{"compound": "tuite (Ca3P2O8)", "method": "HSE", "calculated energy gap [eV]": 7.48}
{"compound": "AgRb2Cs3Cl6", "space_group": "No. 12", "method": "r²SCAN+rVV10", "calculated energy gap [eV]": 3.63}
{"compound": "C13H16N2O4", "space_group": "No. 2", "method": "HSE", "calculated energy gap [eV]": 2.68}
{"compound": "Ru3Ti2Sb2", "space_group": "No. 160", "method": "r²SCAN", "calculated energy gap [eV]": 0.55}
{"compound": "CaSiO3", "space_group": "No. 15", "method": "HSE", "calculated energy gap [eV]": 6.59}
{"compound": "Ru2Tm3Ge3", "space_group": "No. 63", "method": "r²SCAN", "remark": "4f levels left out", "calculated energy gap [eV]": 0.00}
{"compound": "Sc3BiK4O8", "space_group": "No. 166", "method": "r²SCAN", "calculated energy gap [eV]": 2.83}
{"compound": "NaBaP3O9·3H2O", "space_group": "No. 2", "method": "HSE", "calculated energy gap [eV]": 7.23}
{"compound": "Pd3NiTi2ZrAs4", "space_group": "No. 6", "method": "HSE", "calculated energy gap [eV]": 0.00}
{"compound": "MnNaKS3", "space_group": "No. 63", "method": "HSE", "calculated energy gap [eV]": 0.00}
{"compound": "C18H15BrNO3P", "space_group": "No. 2", "method": "HSE", "calculated energy gap [eV]": 4.75}
{"compound": "FeCdI4", "space_group": "No. 82", "method": "HSE", "calculated energy gap [eV]": 3.13}
{"compound": "Al2CTe", "space_group": "No. 122", "method": "GW (G0W0@r²SCAN)", "calculated energy gap [eV]": 1.72}
{"compound": "CsH2PO3Se", "space_group": "No. 8", "method": "r²SCAN", "calculated energy gap [eV]": 4.43}
{"compound": "PdLaAs", "space_group": "No. 194", "method": "r²SCAN", "calculated energy gap [eV]": 0.00}
{"compound": "Re4KO8F13", "space_group": "No. 5", "method": "r²SCAN+rVV10", "calculated energy gap [eV]": 3.68}
{"compound": "MnW3Ta4", "space_group": "No. 123", "method": "r²SCAN", "calculated energy gap [eV]": 0.00}
{"compound": "CdDy2Ge4O12", "space_group": "No. 2", "method": "HSE", "remark": "4f levels left out", "calculated energy gap [eV]": 4.67}
{"compound": "IrLaF7", "space_group": "No. 14", "method": "HSE", "calculated energy gap [eV]": 2.24}
{"compound": "Pd5Ti3", "space_group": "No. 72", "method": "r²SCAN", "calculated energy gap [eV]": 0.00}
{"compound": "LaY2Pd4Ga2", "space_group": "C2/m", "method": "r²SCAN", "calculated energy gap [eV]": 0.00}
{"compound": "Al2BaP2", "space_group": "No. 11", "method": "HSE", "calculated energy gap [eV]": 0.57}
{"compound": "OsPbTl2O6", "space_group": "No. 148", "method": "HSE", "calculated energy gap [eV]": 0.56}
{"compound": "ordered Cs0.5K0.5PbCl3", "space_group": "No. 146", "method": "HSE", "calculated energy gap [eV]": 3.57}